Computed values

hybrid DFT (HSE06) run on ZrTiN2 [P63/mmc] finished: crystal density = 6.49 g cm⁻³, E_hull (compound itself excluded from the hull) = 92 meV per atom
DFT (r2SCAN) run on tetragonal K2ZnSnSe4 [P4/nbm, #125] finished: calculated energy band gap = 1.70 eV
HSE06+D3 run on orthorhombic As2SeS2 [Pnma, #62], window: 150 450 finished: HSE06 frequency of the most intense Raman mode in the 150–450 cm⁻¹ range = 264 cm⁻¹, HSE06 Raman efficiency of the most intense line between 150 and 450 cm⁻¹ = 4913.4 10⁻⁹ per cm and steradian, HSE06 differential Raman cross section per unit volume summed over all non-LO lines between 150 and 450 cm⁻¹ = 13072.7 10⁻⁹ per cm and steradian, integrated intensity of the strongest Raman peak between 150 and 450 cm⁻¹ relative to the whole spectrum (HSE06) = 30 %, highest Γ-point phonon frequency without LO–TO splitting (HSE06) = 406 cm⁻¹
r2SCAN+rVV10 run on InSi2P [Pmn21], (120) surface finished: specific surface energy = 1.05 J m-2
r2SCAN+rVV10 run on rhombohedral InGaSe3 [R3m, #160] finished: heat of formation = -0.67 eV/atom
Boltzmann equation in r2SCAN+U run on orthorhombic copper niobate finished: wave-like tunneling fraction of the lattice thermal conductivity at 300 K from the Boltzmann transport equation with r2SCAN+U = 14.39 %, average phonon linewidth-to-frequency ratio at 300 K from the Boltzmann transport equation with r2SCAN+U = 1.99 %
DFT (r2SCAN) run on sternbergite (AgFe2S3) finished: maximum atomic magnetic moment μ_max = 3.21 μ_B, volume magnetization μ0M = 0.00 T, energy of the lowest non-ferromagnetic order relative to the ferromagnetic state = -400 meV per magnetic atom
r2SCAN+rVV10, harmonic run on tetragonal ordered CdTe0.5Se0.5 [I-42d, #122], element: Te finished: lowest zone-center optical phonon frequency from r2SCAN (imaginary modes shown as negative) = 36 cm⁻¹, highest Γ-point phonon frequency without LO-TO splitting (r2SCAN) = 184 cm⁻¹, min. cell-doubling phonon freq. (r2SCAN, imaginary as negative) = 29 cm⁻¹, wavenumber of the largest imaginary mode at the r²SCAN level (written as negative, 0 if absent) = 0 cm⁻¹, maximum phonon energy ħω_max (r²SCAN) = 197 cm⁻¹, mode-averaged phonon frequency ω_avg from the r2SCAN meta-GGA = 112 cm⁻¹
DFT (r2SCAN) run on YPd3B [Pm-3m] finished: total magnetic moment per atom = 0.00 μ_B/atom
DFT (r2SCAN) run on tetragonal ZnGa2GeN4 [I-4, #82] finished: shear modulus μ = 108 GPa, Young's modulus E = 274 GPa
r2SCAN+rVV10 run on orthorhombic LiSiB6 [Imma, #74] finished: compression modulus = 164 GPa
DFT (r2SCAN) run on Ti2SiN [P63/mmc] finished: phonon-limited resistivity along the most conductive direction at 300 K = 9.62 micro-ohm cm
DFT (r2SCAN) run on tetragonal ZrV2 [I41/amd, #141] finished: square root of the Fermi-surface average of v_F² = 1.22 10⁵ m/s, plasma energy along the a direction = 1.10 eV, ħω_p,b = 1.10 eV, ωp,c = 1.77 eV
PBEsol, with HSE06's band energies run on cubic Cu2O (cuprous oxide) [Pn-3m, #224], carriers: electrons finished: electron mobility μe along the most favorable axis, from full electron–phonon matrix elements = 330 cm²/Vs, electron weighted mobility μw (mobility × DOS mass^(3/2)) = 260 cm²/Vs, momentum relaxation time τm of electrons = 160 fs, magnitude of the Seebeck coefficient at an electron concentration of 10¹⁸ cm⁻³ in that model = 430 μV K⁻¹, acoustic-mode share of the resistance to electron transport, to the nearest 5 percent = 15 %, electron density-of-states effective mass (HSE06) = 0.85 m_0
DFT (r2SCAN) run on Sc3GeB [Pm-3m], (310) surface finished: specific surface energy = 1.56 J m-2
r2SCAN+rVV10 run on Pb4Bi3 [R-3], (3-2-12) surface finished: specific surface energy = 0.48 J m-2